Computed values

crystal & system & theory & remark & smallest bonded Al–O distance [angstrom] & maximum Al–O bond length [angstrom] & minimum Al–F bond distance to the adsorbed species [angstrom] & max. Al-F bond length (substrate-adsorbate) [angstrom] \\
\hline
amorphous Al2O3 with 7.2 OH per nm² & surface Al atom (bonded to 3 O, and to 2 F of the adsorbate; 0.9 Å below the adsorbate-free surface's top heavy atom) beside reacted XeF2 (split into Xe (with no bond to the surface) and 2 × F (on Al)), coverage 0.90 per nm² & r2SCAN+rVV10 & one small patch, and a learned potential made the glass; the surface is metastable, as it has a lower form; other products may be lower & 1.84 & 2.00 & 1.68 & 1.78 \\